DFT results

Within r2SCAN meta-GGA, Hf6PtAs2 (#189) is found to have a colour CIELAB (L*) of 79, a colour CIELAB (a*) of 2, a colour CIELAB (b*) of 4 and a colour CIELAB (C*) of 4.
Within r2SCAN+rVV10, zirconium(III) chloride (#193) is found to have a colour CIELAB (L*) of 61, a colour CIELAB (a*) of 1, a colour CIELAB (b*) of 44 and a colour CIELAB (C*) of 44.
Within r2SCAN meta-GGA, Sr2InSn (#11) is found to have a colour CIELAB (L*) of 73, a colour CIELAB (a*) of 2, a colour CIELAB (b*) of -1 and a colour CIELAB (C*) of 2.
Ni8Al2P (#71) was studied in r2SCAN meta-GGA, where its colour CIELAB (L*) equals 80, its colour CIELAB (a*) equals 1, its colour CIELAB (b*) equals 6 and its colour CIELAB (C*) equals 6.
Within r2SCAN meta-GGA, Ca7Tl3N2 (#65) is found to have a colour CIELAB (L*) of 69, a colour CIELAB (a*) of -2, a colour CIELAB (b*) of 1 and a colour CIELAB (C*) of 2.
Ni6AsTe2 (#107) was studied in r2SCAN meta-GGA, where its colour CIELAB (L*) equals 76, its colour CIELAB (a*) equals 2, its colour CIELAB (b*) equals 10 and its colour CIELAB (C*) equals 10.
LaPdO3 (#62) was studied in r2SCAN meta-GGA, where its colour CIELAB (L*) equals 66, its colour CIELAB (a*) equals 2, its colour CIELAB (b*) equals 17 and its colour CIELAB (C*) equals 17.
Within r2SCAN meta-GGA, Cu4SbP10 (#160) is found to have a colour CIELAB (L*) of 69, a colour CIELAB (a*) of 1, a colour CIELAB (b*) of 0.00 and a colour CIELAB (C*) of 1.
Within r2SCAN meta-GGA, Ni2RuPt (#123) is found to have a colour CIELAB (L*) of 90, a colour CIELAB (a*) of 2, a colour CIELAB (b*) of 2 and a colour CIELAB (C*) of 2.
Within r2SCAN meta-GGA, Y4ZnSe3 (Pm-3m) is found to have a colour CIELAB (L*) of 61, a colour CIELAB (a*) of 13, a colour CIELAB (b*) of -2 and a colour CIELAB (C*) of 13.
Zr4CoAg (#124) was studied in r2SCAN meta-GGA, where its colour CIELAB (L*) equals 79, its colour CIELAB (a*) equals 2, its colour CIELAB (b*) equals 3 and its colour CIELAB (C*) equals 4.
Within r2SCAN meta-GGA, Ba4Pd2O (#139) is found to have a colour CIELAB (L*) of 70, a colour CIELAB (a*) of -4, a colour CIELAB (b*) of 3 and a colour CIELAB (C*) of 5.